First-principles data

compound	symmetry	case	theory	remark	substitution energy [eV]
orthorhombic YPt₅Pd₂	#55	substitutional gold impurity at the palladium site, 1 in 8	GGA-PBEsol	-	0.20
Sn2GeSi	Pm	Sb substituting for Sn (site 4 of 6), 1 in 12	r²SCAN+D3(BJ)	-	0.63
rhombohedral Ca₄IrO₆	#167	substitutional gallium impurity at the iridium site, 1 in 4	HSE	doubtful: it includes the strain energy of another functional's geometry	-2.03
orthorhombic In₂Al₂P₃As	#42	substitutional tin impurity at the arsenic site, 1 in 4	GGA-PBEsol	-	2.00
rhombohedral LaAlO₃	#167	substitutional tantalum impurity at the aluminum site, 1 in 8	r²SCAN	doubtful	4.45
monoclinic SnGe₁₁	#6	substitutional aluminum impurity at the germanium site (site 1 of 11), 1 in 44	r²SCAN+SOC	doubtful: it includes the strain energy of another functional's geometry	0.07
monoclinic Co₂NiAgAl₄	#12	substitutional zinc impurity at the cobalt site, 1 in 8	r²SCAN	-	0.58
trigonal TaNb₂MoC₂	#156	substitutional manganese impurity at the tantalum site, 1 in 4	TM	doubtful: it includes the strain energy of another functional's geometry	1.54